## Sc6Sn2N (P-3m1)
DFT-r2SCAN results
density of states within about 0.2 eV of the Fermi level: 1.211 states/eV per atom

## Y2PdSn3 (Cm)
AM05 results
density of states within about 0.2 eV of the Fermi level: 0.610 states/eV per atom

## Cu3Au-type TiIr3, -1% equibiaxial strain in (111)
WC results
density of states within about 0.2 eV of the Fermi level: 0.667 states/eV per atom
mean Fermi velocity: 4.919 10⁵ m/s

## Ta4Ru3Al (P4/mmm)
DFT-r2SCAN results
density of states within about 0.2 eV of the Fermi level: 0.820 states/eV per atom

## TaNi3 (Pm-3n)
rev-vdW-DF2 results
density of states within about 0.2 eV of the Fermi level: 0.897 states/eV per atom

## NiInSn (I4/mmm), on the lattice of NiAuSn
HSE12s results
density of states within about 0.2 eV of the Fermi level: 0.226 states/eV per atom

## Co4FeNi3 (Im-3m)
DFT-r2SCAN results
density of states within about 0.2 eV of the Fermi level: 0.875 states/eV per atom
spin polarisation near the Fermi level: -69.86 %
largest spin moment on one atom: 2.998 μB

## B8 aluminium arsenide, +2% uniaxial deformation along [0001], cell otherwise fixed
DFT (LDA) results
density of states within about 0.2 eV of the Fermi level: 0.228 states/eV per atom
mean Fermi velocity: 6.234 10⁵ m/s
energy relative to the unstrained cell: 3.404 meV/atom
uniaxial stress, positive in tension: 2.974 GPa

## Ti3In (I4/mmm), +2% uniaxial deformation along [001], cell otherwise fixed
v2-sregTM results
density of states within about 0.2 eV of the Fermi level: 0.920 states/eV per atom
mean Fermi velocity: 2.440 10⁵ m/s

## TiNb2B4 (Immm)
DFT-HSE06 results
density of states within about 0.2 eV of the Fermi level: 0.144 states/eV per atom

## Mo3S4Se2 (P3m1)
DFT (LDA) results
density of states within about 0.2 eV of the Fermi level: 0.432 states/eV per atom

## cubic antiperovskite copper palladium nitride
DFT-r2SCAN results
density of states within about 0.2 eV of the Fermi level: 0.088 states/eV per atom

## AgCu (P4/mmm)
AM05 results
density of states within about 0.2 eV of the Fermi level: 0.286 states/eV per atom
mean Fermi velocity: 10.03 10⁵ m/s
shear modulus (Hill average): 44.06 GPa
Young's modulus (Hill average): 119.2 GPa
elastic constant C11: 210.0 GPa
elastic constant C12: 81.03 GPa

## YTiPO (P4/nmm)
rMS-RPBEl results
density of states within about 0.2 eV of the Fermi level: 0.417 states/eV per atom

## Cr2Mn3Al (P4/mmm), +3% equibiaxial strain in (001)
DFT-HSE06 results
density of states within about 0.2 eV of the Fermi level: 0.177 states/eV per atom
energy relative to the unstrained cell: 35.72 meV/atom
mean in-plane stress, positive in tension: 16.45 GPa

## CuNiH3 (Pm-3m), on the lattice of LiNiH3
r2SCAN+rVV10 results
density of states within about 0.2 eV of the Fermi level: 0.148 states/eV per atom
largest spin moment on one atom: 0.000 μB

## TaAgCo2 (P4/mmm)
DFT-PBEsol results
remark: doubtful: the average over energy may be far from the value at the Fermi level itself, and can even change the other way
density of states within about 0.2 eV of the Fermi level: 0.472 states/eV per atom

## CdPb2As2 (R-3m)
rVV10 results
density of states within about 0.2 eV of the Fermi level: 0.309 states/eV per atom

## Ta2GeC (R3m)
DFT (LDA) results
density of states within about 0.2 eV of the Fermi level: 0.315 states/eV per atom
mean Fermi velocity: 5.865 10⁵ m/s

## AuGa5 (P-62m)
DFT-PBEsol results
density of states within about 0.2 eV of the Fermi level: 0.341 states/eV per atom

## La2Ag4ZnIn3 (Amm2), +2.25% [100]/[010] shear strain
DFT-PBEsol results
remark: doubtful
density of states within about 0.2 eV of the Fermi level: 0.654 states/eV per atom

## VTi2Se6 (R-3)
r2SCAN+D3(BJ)-ATM results
density of states within about 0.2 eV of the Fermi level: 0.411 states/eV per atom
spin polarisation near the Fermi level: 70.14 %
largest spin moment on one atom: 1.404 μB

## MgZrIrCo (F-43m)
rMGGAC results
density of states within about 0.2 eV of the Fermi level: 0.174 states/eV per atom
mean Fermi velocity: 3.239 10⁵ m/s

## Ti3Cu4Ge2 (P-62m)
DFT (LDA) results
density of states within about 0.2 eV of the Fermi level: 0.480 states/eV per atom

## dihafnium sulfide (Hf2S) (P6_3/mmc), +2.4% uniaxial deformation along [11-20], cell otherwise fixed
optPBE-vdW results
density of states within about 0.2 eV of the Fermi level: 0.476 states/eV per atom
energy relative to the unstrained cell: 6.391 meV/atom
uniaxial stress, positive in tension: 4.385 GPa

## FeSi-type PtAl
DFT-HSE06 results
density of states within about 0.2 eV of the Fermi level: 0.160 states/eV per atom

## ZrTi2CuN (P4/mmm)
DFT-r2SCAN results
density of states within about 0.2 eV of the Fermi level: 0.712 states/eV per atom

## digallium trisulfide (Ga2S3) (R-3c), at the lattice parameters of Sc2S3
DFT-r2SCAN results
density of states within about 0.2 eV of the Fermi level: 0.115 states/eV per atom

## ordered Mo0.625W0.375 (Cmmm)
HSEsol results
density of states within about 0.2 eV of the Fermi level: 0.412 states/eV per atom

## Mo2SSe2Te (P3m1), on the lattice of Sn2SSe2Te
r2SCAN+rVV10+SOC results
density of states within about 0.2 eV of the Fermi level: 0.541 states/eV per atom
largest spin moment on one atom: 2.048 μB
largest orbital moment on one atom, in size: 0.062 μB

## CdI2-type vanadium(IV) telluride, -3% equibiaxial strain in (0001)
r2SCAN+D3(BJ) results
density of states within about 0.2 eV of the Fermi level: 0.598 states/eV per atom
mean Fermi velocity: 2.313 10⁵ m/s
spin polarisation near the Fermi level: 72.96 %
largest spin moment on one atom: 1.614 μB
energy relative to the unstrained cell: 9.623 meV/atom
mean in-plane stress, positive in tension: -2.039 GPa

## LaAl2B2 (P-3m1), at the lattice parameters of LaAl2C2
r2SCAN+D3(BJ) results
density of states within about 0.2 eV of the Fermi level: 0.380 states/eV per atom